Simulation summary

With LDA, we obtain for the (110) surface of LiAg2Ge (space group Fm-3m) (6.8 Å film) (remark: doubtful: it includes the strain energy of another functional's geometry) a surface energy of 1.0 J/m2.

In the lab, TiO2 (rutile, P42/mnm) shows a mean surface energy of 2.2 J/m² (anhydrous surface). Calculations on a TiO₂(10-11) slab (space group P3₁21) (7.8 Å thick layer) with LDA+U (remark: doubtful: it includes the strain energy of another functional's geometry) yield a surface energy of 0.2 J/m2.

With PBE, we obtain for the (11-20) surface of BiSbTe (space group P3m1) (4.4 Å film) (remark: doubtful: it includes the strain energy of another functional's geometry) a surface energy of 0.2 J/m2.

With PBEsol, we obtain for an orthorhombic Ni₂Si(010) slab (7.4 Å thick layer) a surface energy of 2.3 J/m2.

Calculations on an Ag₄WO₄(001) slab (space group I4/mmm) (9.7 Å thick layer) with r2SCAN yield a surface energy of 0.3 J/m2.

Calculations on the (100) surface of β-tin-type InSb (space group I-4m2) (17.4 Å film) with MACE-MPA-0 (machine-learned potential) yield a surface energy of 0.3 J/m2.

With PBE, we obtain for a CuBiOTe(100) slab (space group P4/nmm) (4.1 Å thick layer) a surface energy of 0.2 J/m2.

In experiments on Ti (P63/mmc), the mean surface energy is 1.7 J/m². With MEAM (force field), we obtain for the (0001) surface of α-Ti (space group P63/mmc) (11.5 Å film) a surface energy of 2.1 J/m2.

Calculations on a WGeSi(100) slab (space group C2/m) (8.0 Å thick layer) with PET-OMAD-S (machine-learned potential) yield a surface energy of 2.0 J/m2.

Calculations on the (10-10) surface of wurtzite ZnO (space group P63mc) (8.4 Å film) with r2SCAN yield a surface energy of 1.1 J/m2.

With PBEsol, we obtain for an ordered Hf₀.₅Zr₀.₅C(100) slab (space group P4/nmm) (8.2 Å thick layer) a surface energy of 3.7 J/m2.

With PBE, we obtain for a TiMo₃CN(100) slab (space group Imm2) (6.4 Å thick layer) a surface energy of 2.1 J/m2.